Within PBE, Na substituting for Hf in HfZr2N3 (space group P-3m1) (25% Na) is found to have a density of states within about 0.4 eV of the Fermi energy of 0.292 states/eV per atom. Within LDA, a neutral phosphorus-on-iron antisite (PFe) in LaFe4P12 (space group Im-3, No. 204) (34 atoms per supercell) (remark: doubtful: the average over energy may be far from the value at the Fermi level itself, and can even change the other way) is found to have a density of states within about 0.4 eV of the Fermi energy of 0.144 states/eV per atom. HfZrN (space group Cmmm, No. 65) was studied in r²SCAN, where its density of states within about 0.4 eV of the Fermi energy equals 0.421 states/eV per atom. Within PBE, CoNi3Si8 (space group Pmmm, No. 47) is found to have a density of states within about 0.4 eV of the Fermi energy of 0.177 states/eV per atom. A molybdenum-for-titanium substitution (MoTi) in Ti2NbCN2 (space group Immm, No. 71) (Mo doping level: 10%) was studied in PBE, where its density of states within about 0.4 eV of the Fermi energy equals 0.370 states/eV per atom. ordered FeSn0.5Ge0.5 (space group P-6m2, No. 187) was studied in LAK, where its density of states within about 0.4 eV of the Fermi energy equals 0.445 states/eV per atom, its spin polarization near the Fermi level equals -6.13 % and its largest on-site spin moment equals 2.577 Bohr magnetons. Within PBEsol, a neutral carbon monovacancy (VC) in Zr2AlC MAX phase (space group P63/mmc, No. 194) (32 atoms per supercell) is found to have a density of states within about 0.4 eV of the Fermi energy of 0.485 states/eV per atom. An oxygen-for-boron substitution (OB) in AlB2-type MgB2 (1-in-16 replacement) was studied in PBE+D3(BJ), where its density of states within about 0.4 eV of the Fermi energy equals 0.207 states/eV per atom. LuTiB4 (space group Immm, No. 71) was studied in TPSS, where its density of states within about 0.4 eV of the Fermi energy equals 0.224 states/eV per atom. Within rev-vdW-DF2, YInN2 (space group P4/mmm, No. 123) is found to have a density of states within about 0.4 eV of the Fermi energy of 0.058 states/eV per atom. A neutral Al vacancy (site 1 of 4) in Al4HfZrC5 (space group R3m) (33-atom cell) was studied in PBE, where its density of states within about 0.4 eV of the Fermi energy equals 0.272 states/eV per atom. Within r²SCAN, an aluminum-for-ruthenium substitution (AlRu) in RuIrO4 (space group P-421m, No. 113) (1-in-4 replacement) is found to have a density of states within about 0.4 eV of the Fermi energy of 0.447 states/eV per atom. WGeSi (space group I4mm, No. 107) was studied in rev-vdW-DF2, where its density of states within about 0.4 eV of the Fermi energy equals 0.210 states/eV per atom. A neutral titanium monovacancy (VTi) (site 1 of 3) in HfTi2N3 (space group P2/m, No. 10) (24 atoms per supercell) was studied in r2SCAN+SOC, where its density of states within about 0.4 eV of the Fermi energy equals 0.332 states/eV per atom. Within vdW-DF-C09, a lead-for-indium substitution (PbIn) in Li2PdIn (space group F-43m, No. 216) (1-in-8 replacement) (remark: doubtful) is found to have a density of states within about 0.4 eV of the Fermi energy of 0.358 states/eV per atom. Within r²SCAN, a neutral Cu interstitial in SnTe2 (space group I41/amd) (24-atom cell) is found to have a density of states within about 0.4 eV of the Fermi energy of 0.519 states/eV per atom. Within r2SCAN+rVV10, HfTaC2 (space group Cm) is found to have a density of states within about 0.4 eV of the Fermi energy of 0.241 states/eV per atom. Within r2SCAN+D3(BJ), a bromine-for-sulfur substitution (BrS) (site 1 of 4) in Zr3PtS4Te4 (space group Pm, No. 6) (1-in-8 replacement) is found to have a density of states within about 0.4 eV of the Fermi energy of 0.215 states/eV per atom. A phosphorus-for-selenium substitution (PSe) (site 2 of 4) in TaW3Se8 (space group P-6m2, No. 187) (P doping level: 4.17%) was studied in PBE+D3(BJ), where its density of states within about 0.4 eV of the Fermi energy equals 0.287 states/eV per atom. A bismuth-for-rhenium substitution (BiRe) in BaReO3 (space group Pm-3m, No. 221) (Bi doping level: 25%) was studied in PBE (remark: doubtful), where its density of states within about 0.4 eV of the Fermi energy equals 0.484 states/eV per atom. Si4Ge3C (space group P-43m, No. 215) was studied in GFN1-xTB (tight binding), where its density of states within about 0.4 eV of the Fermi energy equals 0.163 states/eV per atom. Within PBEsol, Mn substituting for Fe (next to 4 Co and 4 Ni) in Fe5Co4Ni (space group Cmmm) (20% Mn) (remark: doubtful) is found to have a density of states within about 0.4 eV of the Fermi energy of 0.829 states/eV per atom, a spin polarization near the Fermi level of -51.39 %, a total spin moment ms of the cell of 21.8 Bohr magnetons and a largest on-site spin moment of 3.166 Bohr magnetons. Co2RhAl3 (space group P-3m1, No. 164) was studied in PBE (remark: doubtful), where its density of states within about 0.4 eV of the Fermi energy equals 0.405 states/eV per atom. Within PBE+D3(BJ), a sulfur-for-selenium substitution (SSe) (next to 2 Hf and 1 Sn) in HfSnSe4 (space group P2/m, No. 10) (1-in-16 replacement) is found to have a density of states within about 0.4 eV of the Fermi energy of 0.216 states/eV per atom. Within r²SCAN, HfRu (space group R-3m, No. 166) is found to have a density of states within about 0.4 eV of the Fermi energy of 0.214 states/eV per atom. Within MS2, SiSn (space group I-4m2) is found to have a density of states within about 0.4 eV of the Fermi energy of 0.086 states/eV per atom. CuCr2Se4 (space group I41/amd, No. 141) was studied in AM05, where its density of states within about 0.4 eV of the Fermi energy equals 0.354 states/eV per atom, its spin polarization near the Fermi level equals 66.79 % and its largest on-site spin moment equals 2.805 Bohr magnetons. When CuCr2Se4 (spinel, Fd-3m) is measured, the ordered moment is 2.8079 μB (for Cr, 4.2 K, B site). TiNbC2 (space group R-3m, No. 166) was studied in PBEsol, where its density of states within about 0.4 eV of the Fermi energy equals 0.312 states/eV per atom. Within PBE, a neutral niobium-on-titanium antisite (NbTi) in TiNbN2 (space group P-6m2, No. 187) (36 atoms per supercell) is found to have a density of states within about 0.4 eV of the Fermi energy of 0.428 states/eV per atom. Within PBEsol, PbSiGe2 (space group R3m, No. 160) is found to have a density of states within about 0.4 eV of the Fermi energy of 0.163 states/eV per atom. Within PBE, a tin-for-indium substitution (SnIn) (next to 2 N) in In4P2NSb (space group Pmm2, No. 25) (Sn doping level: 12.5%) is found to have a density of states within about 0.4 eV of the Fermi energy of 0.179 states/eV per atom. Within PBEsol, NbSi2 (space group P3112, No. 151) is found to have a density of states within about 0.4 eV of the Fermi energy of 0.326 states/eV per atom.